{"formula": "rhombohedral Cu₂MgSe₂", "sg": "R3̄m, no. 166", "case": "(112̄0) slab, 15.7 Å film", "xc": "r²SCAN", "electron affinity [eV]": 4.09}
{"formula": "monoclinic KICl₂", "sg": "C2/c, no. 15", "case": "(001) slab, 13.0 Å film", "xc": "r2SCAN+D3(BJ)-ATM+SOC", "electron affinity [eV]": 3.98}
{"formula": "tetragonal ZnSr₂O₂I₂", "sg": "I4/mmm, no. 139", "case": "2D sheet, 1 layer", "xc": "LDA", "electron affinity [eV]": 3.93}
{"formula": "LiH₂N", "case": "2D sheet", "xc": "MS2", "electron affinity [eV]": 1.22}
{"formula": "LuH₂Br", "case": "2D sheet", "xc": "PBEsol", "electron affinity [eV]": 3.06}
{"formula": "monoclinic Ga₆PAs₅", "sg": "C2, no. 5", "case": "(100) slab, 17.9 Å film", "xc": "r2SCAN+SOC", "electron affinity [eV]": 3.99}
{"formula": "trigonal Zn₃S₂Te", "sg": "P3m1, no. 156", "case": "(112̄0) slab, 5.9 Å film", "xc": "optB88-vdW", "electron affinity [eV]": 3.57}
{"formula": "Ag2TeS", "sg": "Cmc21", "case": "(110) surface, 4.1 Å film", "xc": "r²SCAN", "electron affinity [eV]": 3.65}
{"formula": "tetragonal SnMg₃Se₄", "sg": "I4̄2m, no. 121", "case": "(100) slab, 12.3 Å film", "xc": "HSEsol", "electron affinity [eV]": 5.14}
{"formula": "hexagonal PbAt₂", "sg": "P6₃mc, no. 186", "case": "2D sheet, 2 layers", "xc": "LDA", "electron affinity [eV]": 4.33}
{"formula": "monoclinic GaCuSTe", "sg": "Cc, no. 9", "case": "(010) slab, 12.0 Å film", "xc": "BEEF-vdW", "electron affinity [eV]": 4.13}
{"formula": "monoclinic CaLi₂Br₄", "sg": "C2/m, no. 12", "case": "(110) slab, 8.1 Å film", "xc": "HISS", "electron affinity [eV]": 2.14}
{"formula": "monoclinic As₂O₃", "sg": "C2, no. 5", "case": "2D sheet, 2 layers", "xc": "HSE12s", "electron affinity [eV]": 1.71}
{"formula": "BaAlSiF", "sg": "P4/nmm", "case": "(100) surface, 4.2 Å film", "xc": "r2SCAN+D4+SOC", "electron affinity [eV]": 2.97}
{"formula": "monoclinic ScSbS₃", "sg": "P2₁/m, no. 11", "case": "2D sheet, 2 layers", "xc": "rev-vdW-DF2", "electron affinity [eV]": 4.98}
{"formula": "ilmenite-type SnZnO₃", "sg": "R3̄, no. 148", "case": "(112̄0) slab, 5.3 Å film", "xc": "r²SCAN", "electron affinity [eV]": 5.11}
{"formula": "wurtzite-stannite ZnAg₂SiS₄", "case": "(110) slab, 10.0 Å film", "xc": "optB88-vdW", "electron affinity [eV]": 3.45}
{"formula": "SrZnOTe", "sg": "Cmc21", "case": "(100) surface, 10.6 Å film", "xc": "HSE06", "electron affinity [eV]": 2.35}
{"formula": "orthorhombic BiF₂Cl", "sg": "Cmcm, no. 63", "case": "(001) slab, 3.6 Å film", "xc": "vdW-DF3-opt1", "electron affinity [eV]": 5.16}
{"formula": "orthorhombic TlAg₂AsS₄", "sg": "I222, no. 23", "case": "(001) slab, 12.1 Å film", "xc": "HISS", "electron affinity [eV]": 3.77}
{"formula": "NiO2", "sg": "R-3m", "case": "sheet, 4 layers", "xc": "HSE12", "electron affinity [eV]": 6.80}
{"formula": "YTlSSe", "sg": "P63mc", "case": "(11-20) surface, 10.1 Å film", "xc": "TM", "electron affinity [eV]": 2.47}
{"formula": "monoclinic SnCuSbSe₃", "sg": "P2₁/m, no. 11", "case": "(010) slab, 4.0 Å film", "xc": "HSE12s", "electron affinity [eV]": 4.15}
{"formula": "ilmenite-type MnNaCl₃", "case": "(0001) slab, 12.3 Å film", "xc": "HSE03", "electron affinity [eV]": 3.01}